Q: What does r2SCAN+rVV10 give for Sr2Pd3Bi4 (I4/mmm)?
A: The unscreened plasma energy of free electrons is 3.65 eV, the least unscreened plasma energy over polarisations is 1.07 eV, the lowest plasmon is 11.68 eV, the plasmonic quality −ε1/ε2 at 633 nm is 0.65, the sunlight absorbed by an opaque piece is 41 % and the daylight through a 10 nm film is 50 %.

Q: What does DFT (r2SCAN) give for Ti2Co3In (P4/mmm)?
A: The volume is 13.9 Å³ per atom.

Q: What does r2SCAN+U give for CoSn3(PO4)4 (Pm, No. 6)?
A: The electrons per atom (filled shells, P 3p) is 1.1, the band centre from the valence band top (filled shells, P 3p) is -7.25 eV, the electrons per atom (filled shells, O 2p) is 5.0 and the band centre from the valence band top (filled shells, O 2p) is -5.10 eV.

Q: What does DFT (r2SCAN) give for YNb2Fe2 (I4/mmm, No. 139)?
A: The field gradient Vzz (Y) is 3.28 ×10²¹ V/m², the field gradient's asymmetry (Y) is 0.00, the field gradient Vzz (Nb) is 8.68 ×10²¹ V/m², the field gradient's asymmetry (Nb) is 0.00, the quadrupole coupling size (Nb) is 67.2 MHz and the highest NQR line (Nb) is 11.2 MHz.

Q: What does DFT (r2SCAN) give for Rh2MnSb (I4/mmm)?
A: The unscreened plasma energy of free electrons is 5.43 eV, the least unscreened plasma energy over polarisations is 4.09 eV, the sunlight absorbed by an opaque piece is 47 %, the daylight through a 10 nm film is 28 % and the mean interband ε2 from 800 to 2500 nm is 14.

Q: What does DFT (r2SCAN) give for YBi2RuO8 (Cmmm, No. 65)?
A: The elastic constant (C44) is 65.0 GPa, the elastic constant (C55) is 58.2 GPa and the elastic constant (C66) is 24.6 GPa.

Q: What does DFT (r2SCAN) give for Ca8LaPd6 (R-3)?
A: The interband ε2 (0.5 eV) is 61, the interband ε2 (0.75 eV) is 52, the interband ε2 (1 eV) is 40, the interband ε2 (1.25 eV) is 25, the interband ε2 (1.5 eV) is 13 and the interband ε2 (2 eV) is 9.7.

Q: What does r2SCAN+rVV10 give for GdTeAt (Pmmn)?
A: The electron effective mass is 1.60 electron masses.

Q: What does r2SCAN+rVV10 give for C15H13N5O2 (Pc, No. 7)?
A: The electrons per atom (filled shells, N 2p) is 3.3 and the band centre from the valence band top (filled shells, N 2p) is -5.46 eV.

Q: What does r2SCAN + SOC give for LiTlZrCl6 (P-31c, No. 163)?
A: The valence spin splitting is 0.00 meV, the valence spin splitting coefficient α is 0.00 eV Å, the conduction spin splitting is 0.00 meV and the conduction spin splitting coefficient α is 0.00 eV Å.

Task: estimate the DFT (r2SCAN) result for NASICON-type Na4Zr2Si3O12.
Answer: electron effective mass 0.59 electron masses

Task: estimate the DFT (r2SCAN) result for SrRhGa4Ge2 (P4/mmm).
Answer: colour CIELAB (L*) 80, colour CIELAB (a*) -1, colour CIELAB (b*) 3 and colour CIELAB (C*) 3

Q: What does r2SCAN+rVV10 shifted to the HSE06 gap give for C21H15BrO (Cc)?
A: The calculated onset above band gap is 0.02 eV, the onset of direct absorption at 10 per μm is 2.93 eV, the direct absorption at 589 nm is 0.00 per μm and the efficiency of an ideal solar cell 0.5 μm thick by direct absorption is 5.5 %.

Task: estimate the DFT (r2SCAN) result for ZrZnGa6 (Cmmm, No. 65).
Answer: mean Bader charge (Zr) 1.28 e, mean Bader charge (Zn) -0.05 e and mean Bader charge (Ga) -0.20 e

Task: estimate the DFT (r2SCAN) result for Pd2SnSb (Pbcm, No. 57).
Answer: mean Bader charge (Pd) -0.52 e, mean Bader charge (Sn) 0.64 e and mean Bader charge (Sb) 0.40 e

Q: What does DFT (r2SCAN) give for CrIr2Al8 (Immm)?
A: The field gradient Vzz (Cr) is -2.62 ×10²¹ V/m², the field gradient's asymmetry (Cr) is 0.04, the quadrupole coupling size (Cr) is 9.52 MHz and the highest NQR line (Cr) is 4.76 MHz.

Q: What does DFT (r2SCAN) give for Pu4Cl5F4 (I4/m, No. 87)?
A: The formation energy is -3.06 eV per atom.

Task: estimate the r2SCAN+U result for NH4FeMo2O8 (Pnma, No. 62).
Answer: field gradient Vzz (N) 0.34 ×10²¹ V/m², field gradient's asymmetry (N) 0.90, quadrupole coupling size (N) 0.169 MHz, highest NQR line (N) 0.165 MHz, field gradient Vzz (Fe) -1.22 ×10²¹ V/m² and field gradient's asymmetry (Fe) 0.79

Task: estimate the r2SCAN+U result for V2O3F (Amm2, No. 38).
Answer: volume 10.6 Å³ per atom

Q: What does DFT (r2SCAN) give for LaNb6Sn6 (P6/mmm)?
A: The absorption of a small sphere in water (400 to 700 nm) is 13 μm²/μm³ and the absorption of a small sphere in water (700 to 1350 nm) is 4.8 μm²/μm³.

Task: estimate the r2SCAN+rVV10 result for ZrSnSe2 (R-3m, No. 166).
Answer: nearest neighbours (Zr–Se) 2.68 Å and nearest neighbours (Sn–Se) 2.93 Å

Q: What does DFT (r2SCAN) give for KLi2SnF8 (P-1, No. 2)?
A: The mean Bader charge (K) is 0.92 e, the mean Bader charge (Li) is 0.92 e, the mean Bader charge (Sn) is 2.85 e and the mean Bader charge (F) is -0.70 e.

Q: What does DFT (r2SCAN) give for Ag4PdF5 (I4/m)?
A: The field gradient Vzz (Ag) is 4.61 ×10²¹ V/m² and the field gradient's asymmetry (Ag) is 0.46.

Q: What does hybrid DFT (HSE06) give for Nb3AsSe3 (P63/m, No. 176)?
A: The calculated band gap is 0.00 eV.